DFT results

We ran HSE on Mg3TiNi4 in P4/mmm and found that its density of states within about 0.2 eV of the Fermi level is 0.373 states/eV per atom.
When Ti5WZn2 in I4/mmm is calculated with HISS, the density of states within about 0.2 eV of the Fermi level is 0.662 states/eV per atom.
When a slab cut parallel to the (100) plane of TiMo2Al2 (thickness ≈ 10 Å, indices referred to the ordered cell, Ge substituted for the outermost Al) is calculated with optB88-vdW, the density of states within about 0.2 eV of the Fermi level is 0.779 states/eV per atom.
We ran r²SCAN on the (110) Mg4HfAg5 surface in P4/mmm (slab thickness = 9.0 Å) and found that its density of states within about 0.2 eV of the Fermi level is 0.559 states/eV per atom.
When LaIrRhSb2 in P4/nmm is calculated with vdW-DF-cx, the density of states within about 0.2 eV of the Fermi level is 0.762 states/eV per atom.
We ran BEEF-vdW on the (10-10) surface of MgCu5 in R32 (5.2 Å film) and found that its density of states within about 0.2 eV of the Fermi level is 0.415 states/eV per atom.
When the (100) CaZrP surface in P4/nmm (slab thickness = 6.2 Å) is calculated with r²SCAN, the density of states within about 0.2 eV of the Fermi level is 0.843 states/eV per atom.
We ran r²SCAN on PtB in I4/mmm and found that its density of states within about 0.2 eV of the Fermi level is 0.091 states/eV per atom.
We ran GGA-PBEsol on the (110) surface of HfPd5In4 in P4/mmm (9.4 Å film) (remark: doubtful) and found that its density of states within about 0.2 eV of the Fermi level is 0.425 states/eV per atom.
When the (100) PdAu2Sn6 surface in C2/m (slab thickness = 20.2 Å) is calculated with r²SCAN, the density of states within about 0.2 eV of the Fermi level is 0.434 states/eV per atom.
When the (010) surface of LaY5Sb6 in C2/m (19.6 Å film) is calculated with LDA, the density of states within about 0.2 eV of the Fermi level is 0.250 states/eV per atom.
When the (010) surface of La5RuSn2 in Pbam (18.7 Å film) is calculated with GGA-PBEsol, the density of states within about 0.2 eV of the Fermi level is 0.968 states/eV per atom.